Relaxed structures from a DFT study of N2 adsorbed on Mo(110) precovered with 10.7 CO per nm²

They can include metastable forms and reference structures, such as a clean host or a free molecule. Learned potentials proposed many of the starting structures, and made any amorphous part.

A slab (C12Mo64N2O12), relaxed in rev-vdW-DF2 with the first 32 atoms held:
90
Lattice="10.9074 0 0 -3.6358 10.2836 0 0 0 25" pbc="T T F"
Mo 0 0 6
Mo 2.727 0 6
Mo 5.454 0 6
Mo 8.181 0 6
Mo -0.909 2.571 6
Mo 1.818 2.571 6
Mo 4.545 2.571 6
Mo 7.272 2.571 6
Mo -1.818 5.142 6
Mo 0.909 5.142 6
Mo 3.636 5.142 6
Mo 6.363 5.142 6
Mo -2.727 7.713 6
Mo 0 7.713 6
Mo 2.727 7.713 6
Mo 5.454 7.713 6
Mo 0.909 1.285 8.226
Mo 3.636 1.285 8.226
Mo 6.363 1.285 8.226
Mo 9.089 1.285 8.226
Mo 0 3.856 8.226
Mo 2.727 3.856 8.226
Mo 5.454 3.856 8.226
Mo 8.181 3.856 8.226
Mo -0.909 6.427 8.226
Mo 1.818 6.427 8.226
Mo 4.545 6.427 8.226
Mo 7.272 6.427 8.226
Mo -1.818 8.998 8.226
Mo 0.909 8.998 8.226
Mo 3.636 8.998 8.226
Mo 6.363 8.998 8.226
Mo 5.442 0.008 10.418
Mo 7.26 2.579 10.418
Mo 9.078 5.15 10.418
Mo -0.011 7.721 10.418
Mo 8.181 0 10.487
Mo -0.909 2.571 10.488
Mo 1.838 2.557 10.458
Mo 4.548 2.569 10.458
Mo 0.909 5.142 10.488
Mo 3.655 5.128 10.458
Mo 6.366 5.139 10.458
Mo -2.723 7.71 10.458
Mo 2.727 7.713 10.488
Mo 5.474 7.699 10.457
Mo -3.616 10.27 10.457
Mo -0.906 10.281 10.458
Mo 9.063 1.304 12.625
Mo -0.026 3.875 12.625
Mo 1.792 6.446 12.625
Mo 3.61 9.017 12.625
Mo 0.916 1.281 12.684
Mo 3.655 1.272 12.71
Mo 6.365 1.284 12.659
Mo 5.473 3.843 12.71
Mo 2.734 3.852 12.684
Mo 8.183 3.855 12.66
Mo -0.907 6.426 12.66
Mo 4.552 6.422 12.684
Mo 7.291 6.414 12.711
Mo -1.798 8.985 12.71
Mo 0.912 8.997 12.66
Mo 6.371 8.993 12.683
C -0.035 1.952 14.338
C 1.783 4.524 14.338
C 3.6 7.096 14.336
C 5.417 9.667 14.333
C 2.973 1.755 14.568
C 4.792 4.327 14.569
C 6.608 6.897 14.569
C -2.482 9.466 14.569
C 6.151 1.436 14.691
C 7.976 4.001 14.694
C -1.113 6.573 14.694
C 0.698 9.15 14.692
O -0.408 2.215 15.42
O 1.411 4.787 15.419
O 3.227 7.359 15.416
O 5.043 9.932 15.414
O 2.783 1.889 15.706
O 4.601 4.462 15.707
O 6.415 7.034 15.706
O -2.674 9.601 15.706
O 6.076 1.489 15.841
O 7.904 4.051 15.844
O -1.184 6.624 15.844
O 0.623 9.205 15.842
N 3.024 9.094 18.244
N 3.709 9.941 18.403

A slab (C12Mo64N2O12), relaxed in rev-vdW-DF2 with the first 32 atoms held:
90
Lattice="10.9074 0 0 -3.6358 10.2836 0 0 0 25" pbc="T T F"
Mo 0 0 6
Mo 2.727 0 6
Mo 5.454 0 6
Mo 8.181 0 6
Mo -0.909 2.571 6
Mo 1.818 2.571 6
Mo 4.545 2.571 6
Mo 7.272 2.571 6
Mo -1.818 5.142 6
Mo 0.909 5.142 6
Mo 3.636 5.142 6
Mo 6.363 5.142 6
Mo -2.727 7.713 6
Mo 0 7.713 6
Mo 2.727 7.713 6
Mo 5.454 7.713 6
Mo 0.909 1.285 8.226
Mo 3.636 1.285 8.226
Mo 6.363 1.285 8.226
Mo 9.089 1.285 8.226
Mo 0 3.856 8.226
Mo 2.727 3.856 8.226
Mo 5.454 3.856 8.226
Mo 8.181 3.856 8.226
Mo -0.909 6.427 8.226
Mo 1.818 6.427 8.226
Mo 4.545 6.427 8.226
Mo 7.272 6.427 8.226
Mo -1.818 8.998 8.226
Mo 0.909 8.998 8.226
Mo 3.636 8.998 8.226
Mo 6.363 8.998 8.226
Mo 0.909 5.122 10.433
Mo 6.373 5.165 10.445
Mo -0.021 7.681 10.432
Mo 2.725 7.718 10.426
Mo 5.438 7.742 10.427
Mo -0.917 10.273 10.426
Mo 8.193 0.004 10.459
Mo 10.899 0.017 10.47
Mo 7.27 2.542 10.494
Mo -0.903 2.57 10.473
Mo 1.819 2.6 10.498
Mo 4.544 2.572 10.454
Mo -1.789 5.118 10.469
Mo 3.63 5.141 10.472
Mo 8.152 7.711 10.451
Mo 1.823 10.278 10.48
Mo 3.63 1.273 12.589
Mo 5.468 3.888 12.608
Mo -0.897 6.441 12.59
Mo 1.806 6.443 12.644
Mo 7.238 6.413 12.573
Mo 0.913 1.262 12.723
Mo 6.376 1.26 12.665
Mo 2.719 3.902 12.667
Mo 8.199 3.886 12.71
Mo 4.489 6.432 12.668
Mo -1.788 8.978 12.67
Mo 0.953 9.02 12.694
Mo 3.639 9.001 12.695
Mo 6.35 8.959 12.698
Mo 9.088 1.263 12.827
Mo 0.023 3.882 12.824
N 5.048 2.199 13.997
N 4.023 2.975 13.99
C 1.956 0.663 14.373
C 7.228 4.491 14.374
C -0.98 4.697 14.426
C 6.991 8.074 14.407
C -1.049 8.18 14.379
C 10.137 0.619 14.493
C 8.039 1.784 14.501
C 1.013 3.339 14.522
C 4.488 5.881 14.634
C 4.216 8.79 14.643
C 1.455 9.582 14.589
C 1.635 6.536 14.687
O 2.34 0.581 15.476
O 6.931 4.664 15.49
O -1.183 5.018 15.533
O 7.173 7.715 15.504
O -0.879 7.918 15.505
O 10.344 0.464 15.634
O 7.686 1.877 15.608
O 1.346 3.243 15.634
O 1.588 9.849 15.707
O 4.425 5.649 15.761
O 1.575 6.533 15.836
O 4.369 8.767 15.789

A slab (C12Mo64N2O12), relaxed in rev-vdW-DF2 with the first 32 atoms held:
90
Lattice="10.9074 0 0 -3.6358 10.2836 0 0 0 25" pbc="T T F"
Mo 0 0 6
Mo 2.727 0 6
Mo 5.454 0 6
Mo 8.181 0 6
Mo -0.909 2.571 6
Mo 1.818 2.571 6
Mo 4.545 2.571 6
Mo 7.272 2.571 6
Mo -1.818 5.142 6
Mo 0.909 5.142 6
Mo 3.636 5.142 6
Mo 6.363 5.142 6
Mo -2.727 7.713 6
Mo 0 7.713 6
Mo 2.727 7.713 6
Mo 5.454 7.713 6
Mo 0.909 1.285 8.226
Mo 3.636 1.285 8.226
Mo 6.363 1.285 8.226
Mo 9.089 1.285 8.226
Mo 0 3.856 8.226
Mo 2.727 3.856 8.226
Mo 5.454 3.856 8.226
Mo 8.181 3.856 8.226
Mo -0.909 6.427 8.226
Mo 1.818 6.427 8.226
Mo 4.545 6.427 8.226
Mo 7.272 6.427 8.226
Mo -1.818 8.998 8.226
Mo 0.909 8.998 8.226
Mo 3.636 8.998 8.226
Mo 6.363 8.998 8.226
Mo 8.191 0.007 10.449
Mo 10.888 0.032 10.447
Mo -1.799 5.111 10.449
Mo 6.374 5.164 10.445
Mo 0.008 7.684 10.421
Mo 2.726 7.712 10.42
Mo 5.445 7.742 10.42
Mo -0.921 10.262 10.445
Mo 7.268 2.543 10.495
Mo -0.91 2.571 10.475
Mo 1.821 2.599 10.495
Mo 4.544 2.571 10.458
Mo 0.896 5.135 10.451
Mo 3.63 5.144 10.472
Mo -2.727 7.713 10.483
Mo 1.822 10.282 10.473
Mo 3.624 1.248 12.605
Mo 5.46 3.891 12.604
Mo 7.239 6.419 12.591
Mo -1.79 9.007 12.59
Mo 6.37 1.247 12.67
Mo 0.896 1.257 12.713
Mo 2.716 3.89 12.669
Mo 8.187 3.884 12.714
Mo 1.82 6.429 12.675
Mo 4.496 6.425 12.663
Mo -0.89 6.466 12.683
Mo 0.955 8.997 12.664
Mo 3.632 8.993 12.672
Mo 6.336 8.956 12.682
Mo 9.074 1.263 12.813
Mo 0.012 3.878 12.816
N 5.049 2.168 13.99
N 4.04 2.969 13.992
C 1.875 0.61 14.364
C 7.19 4.539 14.353
C -1.301 7.384 14.441
C 6.68 8.024 14.449
C 10.072 0.563 14.486
C 8.048 1.852 14.482
C 1.043 3.307 14.487
C -1.001 4.564 14.486
C 4.34 5.918 14.641
C 1.048 9.512 14.642
C 1.468 6.547 14.692
C 3.921 8.908 14.703
O 2.187 0.43 15.476
O 6.865 4.72 15.462
O 10.267 0.411 15.629
O 7.707 1.959 15.592
O 1.387 3.204 15.596
O -1.202 4.713 15.629
O -1.411 7.705 15.556
O 6.765 7.705 15.566
O 4.255 5.691 15.768
O 1.359 6.55 15.84
O 1.118 9.737 15.77
O 4.014 8.911 15.851

A slab (C12Mo64N2O12), relaxed in rev-vdW-DF2 with the first 32 atoms held:
90
Lattice="10.9074 0 0 -3.6358 10.2836 0 0 0 25" pbc="T T F"
Mo 0 0 6
Mo 2.727 0 6
Mo 5.454 0 6
Mo 8.181 0 6
Mo -0.909 2.571 6
Mo 1.818 2.571 6
Mo 4.545 2.571 6
Mo 7.272 2.571 6
Mo -1.818 5.142 6
Mo 0.909 5.142 6
Mo 3.636 5.142 6
Mo 6.363 5.142 6
Mo -2.727 7.713 6
Mo 0 7.713 6
Mo 2.727 7.713 6
Mo 5.454 7.713 6
Mo 0.909 1.285 8.226
Mo 3.636 1.285 8.226
Mo 6.363 1.285 8.226
Mo 9.089 1.285 8.226
Mo 0 3.856 8.226
Mo 2.727 3.856 8.226
Mo 5.454 3.856 8.226
Mo 8.181 3.856 8.226
Mo -0.909 6.427 8.226
Mo 1.818 6.427 8.226
Mo 4.545 6.427 8.226
Mo 7.272 6.427 8.226
Mo -1.818 8.998 8.226
Mo 0.909 8.998 8.226
Mo 3.636 8.998 8.226
Mo 6.363 8.998 8.226
Mo 0.908 5.122 10.434
Mo 6.372 5.164 10.445
Mo -0.022 7.68 10.433
Mo 2.723 7.717 10.425
Mo 5.437 7.742 10.426
Mo -0.918 10.273 10.427
Mo 8.191 0.004 10.459
Mo 10.898 0.018 10.469
Mo 7.269 2.542 10.494
Mo -0.905 2.57 10.474
Mo 1.818 2.6 10.499
Mo 4.543 2.572 10.455
Mo -1.791 5.117 10.47
Mo 3.629 5.141 10.472
Mo 8.151 7.711 10.451
Mo 1.821 10.277 10.48
Mo 3.626 1.27 12.591
Mo 5.465 3.887 12.608
Mo -0.902 6.437 12.591
Mo 1.802 6.441 12.646
Mo 7.235 6.412 12.573
Mo 0.91 1.259 12.723
Mo 6.373 1.258 12.665
Mo 2.717 3.901 12.668
Mo 8.195 3.885 12.711
Mo 4.485 6.431 12.667
Mo -1.793 8.976 12.669
Mo 0.949 9.017 12.694
Mo 3.634 8.999 12.693
Mo 6.344 8.957 12.697
Mo 9.084 1.262 12.826
Mo 0.021 3.88 12.825
N 5.046 2.194 13.997
N 4.023 2.973 13.99
C 1.945 0.658 14.376
C 7.214 4.496 14.368
C -0.994 4.673 14.431
C 6.959 8.067 14.411
C -1.082 8.163 14.382
C 10.128 0.612 14.493
C 8.037 1.791 14.499
C 1.017 3.342 14.521
C 4.462 5.884 14.635
C 4.187 8.799 14.649
C 1.419 9.577 14.598
C 1.607 6.534 14.686
O 2.324 0.572 15.48
O 6.913 4.669 15.484
O -1.197 4.982 15.542
O 7.133 7.708 15.509
O -0.919 7.892 15.506
O 10.332 0.457 15.634
O 7.687 1.886 15.607
O 1.351 3.245 15.632
O 1.545 9.84 15.717
O 4.393 5.654 15.762
O 1.539 6.529 15.835
O 4.335 8.78 15.795

A slab (C12Mo64O12), relaxed in rev-vdW-DF2 with the first 32 atoms held:
88
Lattice="10.9074 0 0 -3.6358 10.2836 0 0 0 25" pbc="T T F"
Mo 0 0 6
Mo 2.727 0 6
Mo 5.454 0 6
Mo 8.181 0 6
Mo -0.909 2.571 6
Mo 1.818 2.571 6
Mo 4.545 2.571 6
Mo 7.272 2.571 6
Mo -1.818 5.142 6
Mo 0.909 5.142 6
Mo 3.636 5.142 6
Mo 6.363 5.142 6
Mo -2.727 7.713 6
Mo 0 7.713 6
Mo 2.727 7.713 6
Mo 5.454 7.713 6
Mo 0.909 1.285 8.226
Mo 3.636 1.285 8.226
Mo 6.363 1.285 8.226
Mo 9.089 1.285 8.226
Mo 0 3.856 8.226
Mo 2.727 3.856 8.226
Mo 5.454 3.856 8.226
Mo 8.181 3.856 8.226
Mo -0.909 6.427 8.226
Mo 1.818 6.427 8.226
Mo 4.545 6.427 8.226
Mo 7.272 6.427 8.226
Mo -1.818 8.998 8.226
Mo 0.909 8.998 8.226
Mo 3.636 8.998 8.226
Mo 6.363 8.998 8.226
Mo 0.911 5.126 10.427
Mo -0.027 7.683 10.431
Mo 2.726 7.718 10.432
Mo 5.446 7.743 10.424
Mo 8.149 7.715 10.449
Mo -0.005 0.018 10.473
Mo 2.738 0.023 10.468
Mo 8.195 0.001 10.452
Mo 7.281 2.544 10.47
Mo -0.904 2.573 10.473
Mo 1.816 2.601 10.477
Mo 4.548 2.57 10.459
Mo -1.792 5.123 10.47
Mo 3.625 5.149 10.461
Mo 6.361 5.138 10.483
Mo 1.836 10.272 10.462
Mo 3.658 1.308 12.601
Mo 6.361 1.285 12.618
Mo 5.442 3.835 12.603
Mo 2.75 3.861 12.624
Mo 7.255 6.437 12.583
Mo -0.89 6.453 12.586
Mo 1.813 6.462 12.645
Mo 0.943 1.291 12.72
Mo 8.166 3.878 12.716
Mo 4.487 6.407 12.669
Mo -1.799 8.971 12.682
Mo 0.955 9.027 12.678
Mo 3.642 8.97 12.702
Mo 6.343 8.972 12.704
Mo 9.089 1.272 12.81
Mo 0.025 3.902 12.808
C 4.2 5.136 14.234
C 1.509 10.196 14.242
C 7.198 4.615 14.334
C 1.959 0.702 14.38
C 8.02 1.911 14.441
C -0.936 4.733 14.419
C 7.053 8.134 14.408
C -0.949 8.259 14.375
C 10.066 0.628 14.504
C 1.074 3.374 14.477
C 4.159 8.607 14.644
C 1.735 6.659 14.686
O 5.303 0.438 15.292
O 4.05 4.556 15.257
O 6.885 4.87 15.431
O 2.327 0.613 15.488
O -1.151 5.064 15.521
O 7.265 7.806 15.509
O -0.715 8.037 15.498
O 10.284 0.489 15.643
O 7.684 2.042 15.552
O 1.422 3.285 15.586
O 1.741 6.68 15.836
O 4.303 8.503 15.787
